Calculated properties

orthorhombic RbGe3As3 (#62), vacancy on the arsenic sublattice, Wyckoff position 4c at (0.12, 0.25, 0.42)
functional: HSE06
remark: further charges may be stable
transition level above valence band (+1/0): 0.64 eV
transition level below conduction band (+1/0): 0.58 eV

MgSiO3 (Pbca), interstitial H
functional: HSE06
transition level above valence band (+1/-1): 4.57 eV
transition level below conduction band (+1/-1): 2.20 eV

trigonal BaGe4O9 (#150), fluorine on the oxygen site, 6g site at (0.11, 0.79, 0.69)
functional: HSE06
remark: The perfect crystal gains by a distortion that a defect or a carrier set off in another calculation, so it is probably unstable at 0 K, and these numbers are for the undistorted form
transition level above valence band (+1/-1): 3.99 eV
transition level below conduction band (+1/-1): 1.27 eV

K2AuP (Cmcm), interstitial K
functional: HSE06
transition level above valence band (+1/0): 1.46 eV
transition level below conduction band (+1/0): 0.04 eV

yavapaiite-type BaGeP2O8 (#12), native oxygen interstitial
functional: HSE06
transition level above valence band (+1/0): 1.49 eV
transition level below conduction band (+1/0): 5.05 eV
transition level above valence band (0/-2): 3.43 eV
transition level below conduction band (0/-2): 3.11 eV

monoclinic V2Zn4O9 (#4), native vanadium interstitial
functional: r2SCAN with HSE06 band edges
remark: further charges may be stable
transition level above valence band (+2/+1): 2.62 eV
transition level below conduction band (+2/+1): 1.38 eV

BaZnSnS4 (Fdd2), Ba vacancy, site 8a at 0 0 0.5
functional: HSE06
transition level above valence band (0/-2): 1.22 eV
transition level below conduction band (0/-2): 2.19 eV

Gd2S3-type Y2O3 (#62), hafnium on the yttrium site, Wyckoff position 4c at (0.26, 0.25, 0.95)
functional: HSE06
transition level above valence band (+1/0): 4.26 eV
transition level below conduction band (+1/0): 0.02 eV